Computed values

hexagonal TaB2 (P6/mmm), vacancy-assisted Zr migration, on the Ta sublattice, in a pair with one Ta vacancy
functional: optB86b-vdW on r²SCAN geometries
remark: the same calculation in r2SCAN missed its lab check
Q at fixed vacancy concentration: 6.25 eV

α-Al2O3, Ir_Al defect, charge +3, spin 3/2, about C3 symmetry, nucleus: O with 4 Al at 1.83 to 2.03 Å, 3.48 Å from the atom with the most spin, mean of 3 alike
functional: DD-PBE0 on HSE06 geometries
a_iso(¹⁷O): -1.18 MHz
electron–nuclear dipolar coupling constant T for ¹⁷O (A∥ = A_iso + 2T): -0.93 MHz
e²qQ/h for ¹⁷O: 2.49 MHz
integrated spin magnetization in the atom's Voronoi volume: 0.014 electrons

MgO (100) surface, no adsorbates, ligand transfer O* + POCl3 → O-POCl2* + Cl*, which hands Cl to a top Mg atom (originally bonded to 5 O), 1.41 nm^2 surface supercell
functional: r²SCAN+rVV10
ΔZPE‡ (relative to the start of the reaction path): -0.02 eV
ΔZPE of the transition state relative to the separated reactants: 0.00 eV
ΔE_ZPE for the reaction, from isolated reactants to product: 0.04 eV

single absorbed water molecule (intact H₂O or 2 OH) in bulk amorphous Ga-Zn oxide, Ga:Zn = 2:1, electron chemical potential at the conduction band bottom, against H2O vapour
functional: DD-PBE0
remark: a learned potential made the glass; not checked against measurements, and a related check on crystals missed; without dispersion
spread (standard deviation) of the formation energy across near-void sites, charge state 0, dissociated into two hydroxyls: 0.37 eV
σ(E_f) over sites next to voids, molecular form, q = 0: 0.13 eV

Sn on Ga's site with added H near the interface of amorphous Al2O3 on β-Ga2O3(-201), 2.3 Å into the β-Ga2O3 from interface 1
functional: r2SCAN
remark: one site in one model; its depth differs with its charge; this method missed its lab check
equilibrium O-H bond length, charge state +2: 1.031 angstrom
harmonic-approximation O-H stretch wavenumber ν̃ at q = +2: 2484 cm-1
anharmonic O-H stretch wavenumber, charge state +2: 1849 cm-1
harmonic ν(O-D) at q = +2: 1809 cm-1
anharmonic O-D stretching frequency, charge state +2: 1473 cm-1

H at an interstitial site near the interface of nitrided SiO2 on 4H-SiC(11-20), 0.2 Å into the 4H-SiC from interface 1, bonded to 1 N at charge +1, bonded to 1 Si at charge -1
functional: HISS
remark: one site in one model; a metastable level in HSE06; the same calculation in HSE06 missed its lab check
(0/-1) charge transition level above the VBM of 4H-SiC: 1.55 eV

2D SiGeS2 (SnS prototype), top Si+S, bottom Ge+S, relaxed from a polar initial structure
functional: r²SCAN+rVV10
remark: not checked against measurements; another form is lower than the polar one
in-plane lattice constant along armchair: 4.694 angstrom
unit-cell length along the zig-zag direction: 3.415 angstrom
geometric thickness (between the outermost planes of atomic centers): 2.56 angstrom
armchair component of the polar cation displacement: 0.781 angstrom
electrostatic potential offset of the upper vacuum from the lower vacuum: -0.682 V

vacant O site near the interface of orthorhombic-phase Hf0.5Zr0.5O2(100) on amorphous Al2O3, interface 1, depth 4.2 Å into a-Al2O3, 3 aluminum neighbors
functional: TASK
remark: one site in one model; shallow levels aren't counted; a lower structure may be missing
stable charge q for EF at the VBM of orthorhombic Hf0.5Zr0.5O2: 2 e
thermodynamically stable charge state at EF = E_CBM of orthorhombic Hf0.5Zr0.5O2: 0.00 e

cubic InP (F-43m), In-site As in the core of the 30° In-core Shockley partial, Burgers vector 1/6⟨112⟩, line along ⟨110⟩, glide plane (111), core structure: glide set, with its core atoms paired along the line, one defect per 16.7 Å of line
functional: HSE06 on r²SCAN geometries
remark: not checked against measurements; includes the potential of a charged line, which depends on the cell
core-site defect level (+2/+1) above bulk Ev: 1.13 eV
core-site defect level (+1/0) above bulk Ev: 1.25 eV

tetragonal (P42/nmc) Hf0.75Zr0.25O2 doped with 3.12 at.% Ti (cation basis), zero stress, one Hf23Zr8TiO64 special quasirandom structure (SQS)
functional: r²SCAN+rVV10
remark: not checked against measurements
K_VRH: 198 GPa
Hill shear modulus, GH: 56 GPa

α-cristobalite SiO2(101) with 4.9 single silanols per nm², reaction O-GaEt2* + OH → O-GaEt(CH2CH2)* + H2O (hydrogen abstraction by a radical; following O-H* + GaEt3 → O-GaEt2* + C2H6; the grafted Ga is bonded to one O and one OH of the surface), 1.63 nm² cell
functional: RPBE//r²SCAN+rVV10
remark: not checked against measurements; no saddle was found
effective activation barrier E_eff (maximum height of any state above any preceding state, desorption included): 0.31 eV

zinc-blende ZnTe, F_Te defect, RTA at 300 K, 1×10²⁰ cm⁻³ defects in the +1 charge state, F displaced from the lattice site on relaxation, without phonon–carrier scattering
functional: r²SCAN + T-matrix and Boltzmann transport
remark: this method missed its lab check on dopants that give free carriers; the defect's scattering is probably a little low
phonon frequency at 50% cumulative lattice thermal conductivity: 0.86 THz
phonon MFP at 50% thermal conductivity accumulation: 140 nm